Computed values

With DFT (r2SCAN), we obtain for Ag substituting for Pt in Pt2Cu5Ge in Pbam (1 in 8) a substitution energy of 1.31 eV.
Calculations on cobalt incorporated on the nickel sublattice in FeNiSe4 in C2/m, No. 12 (substituted fraction x = 1/6) with SevenNet-0 (machine-learned potential) (remark: doubtful: it includes the strain energy of another functional's geometry) yield a substitution energy of 0.07 eV.
With PET-OMat-S (machine-learned potential), we obtain for Sc substituting for Hf in HfPt2Ni in P4/mmm (1 in 8) a substitution energy of -0.15 eV.
With hybrid DFT (HSE06), we obtain for tin incorporated on the indium sublattice (next to 2 P and 2 Sb) in In5P2AsSb2 in I-4m2, No. 119 (substituted fraction x = 1/25) (remark: doubtful) a substitution energy of 1.21 eV.
With SCAN, we obtain for palladium incorporated on the silicon sublattice in Si2CN4 in Pc, No. 7 (substituted fraction x = 1/8) (remark: doubtful: it includes the strain energy of another functional's geometry) a substitution energy of 7.67 eV.
With DFT-PBEsol, we obtain for zinc incorporated on the cobalt sublattice in TlCoF6 in R-3, No. 148 (substituted fraction x = 1/4) a substitution energy of -0.87 eV.
With MS-B86bl, we obtain for palladium incorporated on the gold sublattice in Ba4SrAu in P21/m, No. 11 (substituted fraction x = 1/4) (remark: doubtful: it includes the strain energy of another functional's geometry) a substitution energy of 0.42 eV.
Calculations on zinc incorporated on the cobalt sublattice (4-fold site) in Co2P in P-62m, No. 189 (substituted fraction x = 1/18) with MACE-MPA-0 (machine-learned potential) yield a substitution energy of 1.52 eV.